HISS run on cubic BAs (F-43m, No. 216), Cr substituting for B, total spin moment of 3 μB in the 0 charge state and 4 μB in the -1 charge state finished: mass-weighted displacement ΔQ between the charge states (0/-1) = 2.36 amu^½ Å, largest displacement of an atom between the charge states (0/-1) = 0.17 Å
hybrid DFT (HSE06) run on InP, In on the P site, lowest-energy structure taken separately for each charge (remark: the spin is unsure) finished: change in formation energy at a hydrostatic volume change of -1.5% (charge 0) = 126 meV, change in formation energy at a hydrostatic volume change of +1.5% (charge 0) = -125 meV, change in formation energy at -2% biaxial strain in the (001) plane in the most favourable orientation (charge 0) = 22 meV, change in formation energy at +2% biaxial strain in the (001) plane in the most favourable orientation (charge 0) = -210 meV, change in formation energy at -1% strain under uniaxial stress along [110] in the most favourable orientation (charge 0) = 18 meV, change in formation energy at +1% strain under uniaxial stress along [110] in the most favourable orientation (charge 0) = -79 meV
DFT (r2SCAN) run on polar orthorhombic (Pca21) Hf0.5Zr0.5O2 with Tm on 12.5% of the cation sites and compensating vacancies on 3.12% of the O sites, cell and ions relaxed to zero stress, single Hf14Zr14Tm4O62 SQS cell, single-domain state, 1 along the long axis, 3 along P measured from the fluorite phase (remark: not checked against measurements) finished: piezoelectric constant e31 = -0.17 C/m², piezoelectric constant e32 = -1.06 C/m², piezoelectric constant e15 = 0.17 C/m², piezoelectric constant e24 = 0.72 C/m²
optB86b-vdW run on a parallel bilayer of GaSe in AbbA BccB stacking, under a vertical pressure of 4 GPa, sites lettered from the bottom, anions in capitals (remark: not checked against measurements; sensitive to the choice of valence shells) finished: interlayer spacing between the facing atomic planes = 2.755 Å
r²SCAN+rVV10 run on dried amorphous SiO2 with strained, exposed Si sites and 1.4 free OH/nm², band of the symmetric Si-C stretch of CH3 bonded to Si (mixed with the motion of the slab's own bonds; symmetric Si-O stretch of O bonded to two Si; one mode per cell) at the reacting site after the step O-H* + SiMe3(NMe2) → O-SiMe3* + HNMe2, simulation cell of 1.5 nm² (remark: not checked against measurements; one small patch, and a learned potential made the glass; the product may have lower forms; less sure, as it couples to atoms that were held) finished: infrared intensity (per cell, field normal to the surface) = 0.0 km/mol
HSE06 (relaxed in HSE06) run on single N-for-O substitution in an amorphous oxide with cation composition In:Ga:Zn = 1:1:2, O position, pre-defect bond distances (Å): 1.98 (Zn), 2.11 (In), 2.13 (Zn), 2.21 (In) (remark: a learned potential made the glass; not checked against measurements, and a related check on crystals missed; one site in one model) finished: reaction energy of filling the O vacancy (negative if favourable) (from ½N2, charge +2 when empty and -1 when filled, Fermi level at the conduction band minimum) = -0.34 eV
DFT (r2SCAN) run on a-In-Zn-O (cation ratio In:Zn = 1:2), O atom (bonded to 1 In and 3 Zn; 2.54 Å from the defect) at interstitial H (charge -1; as H on metal; nearest metals In at 1.9 Å, Zn at 2.0 Å, In at 2.2 Å, In at 3.2 Å and In at 3.2 Å) (remark: not checked against measurements; a learned potential made the glass; usually not the lowest form at this charge; without the cell's charged background, about 0.2 eV higher per unit of positive charge; with the core hole its sign may differ) finished: initial-state O 1s binding-energy shift (relative to its element's mean in the defect-free film) = -0.17 eV, initial-state O 1s binding-energy shift (relative to the same atom without the defect) = -0.19 eV
binary-encounter-Bethe (BEB) theory on G0W0 levels//ωB97X-D3(BJ) run on gaseous Mo(CO)5(thf), name: pentacarbonyl(tetrahydrofuran)molybdenum (remark: not checked against measurements) finished: total electron-impact ionization cross section at 8 eV = 0.309 Å², total electron-impact ionization cross section at 10 eV = 1.53 Å², total electron-impact ionization cross section at 12 eV = 2.69 Å², total electron-impact ionization cross section at 15 eV = 4.90 Å², total electron-impact ionization cross section at 20 eV = 11.5 Å², total electron-impact ionization cross section at 30 eV = 22.0 Å²
r²SCAN+rVV10 run on W(CO)6 adsorbed on 4H-SiC(0001), with one H on each top Si atom, coverage 1.02 per nm², intact finished: net Bader charge on the adsorbate = -0.02 e, vacuum level shift on adsorption = -0.02 eV
r²SCAN with semicore states run on a-Ga-Zn-O (cation ratio Ga:Zn = 2:1), 48 Ga atoms, undefected host, quenched structure no. 5 (remark: such values missed their lab check; a learned potential made the glass) finished: mean size of the quadrupole coupling C_Q of ⁷¹Ga (over all) = 17.6 MHz, mean size of the quadrupole coupling C_Q of ⁷¹Ga (over the 33 bonded to 4 O) = 17.3 MHz, mean size of the quadrupole coupling C_Q of ⁷¹Ga (over the 15 bonded to 5 O) = 18.1 MHz
HSE06-D3(BJ)//r²SCAN+rVV10 run on monolayer h-BN, reaction NH3 → NH2* + H* (dissociative adsorption), 1.35 nm² cell (remark: not checked against measurements) finished: adsorption energy before reaction (negative if bound) = -0.12 eV, reaction energy (from the separated reactants to the product) = 1.57 eV
TASK run on onefold-coordinated O atom bonded to a single Si near the interface of amorphous SiO2 on monolayer MoS2, a-SiO2 side of interface 2, d = 3.4 Å (remark: one site in one model; shallow levels aren't counted) finished: stable charge with the Fermi level at the VBM of monolayer MoS2 = 0.00 e, stable charge with the Fermi level at the CBM of monolayer MoS2 = -1 e
DFT (r2SCAN) run on an extra Zn atom in amorphous Si2N2O, charge 0, mean over cells' lowest sites (remark: a learned potential made the glass; the guest binds to a flaw of the glass in some cells) finished: net spin moment = 0.0 μB
transition-state theory on PBEsol with r²SCAN+rVV10's prefactor run on a single Rh adatom at a close-packed step of Au(100) (remark: the same calculation in r2SCAN+rVV10 missed its lab check on barriers; a lower route may have been missed; the adatom is metastable, as it's lower once it enters or rearranges the surface; functionals disagree on its spin) finished: rate per path of descending the step by a hop (25 °C) = 1.1e-15 s⁻¹, rate per path of descending the step by a hop (100 °C) = 3.8e-10 s⁻¹, rate per path of descending the step by a hop (250 °C) = 0.00079 s⁻¹, rate per path of descending the step by a hop (400 °C) = 2.5 s⁻¹
r²SCAN+rVV10 run on initially bare amorphous InGaZnO4 surface after substitution of 2 F for each of 3.4 O atoms per nm², removal of one surface atom as InF3(g), cell area 1.16 nm² (remark: not checked against measurements; a rebuilt layer, which a real surface needn't reach; an upper bound; one patch of a glass that a learned potential made) finished: removal energy (at the easiest site found, with any ligands taken from the surface) = 5.17 eV
PBEsol ΔSCF on r²SCAN+rVV10 geometries run on clean InAs(110), surface As atom (bonded to 3 In, and to Ti of the adsorbate; 0.4 Å below the adsorbate-free surface's top heavy atom) beside the adsorbed product of the step TiCl4 → TiCl3* + Cl*, 0.64 nm⁻² coverage (remark: its lab check passed, but had no case like this; its calibration, in a metal, may not carry over; the product may have lower forms) finished: core-level As 3d5/2 binding energy (from the vacuum level of the adsorbate-free surface, calibrated to one measured line) = 45.69 eV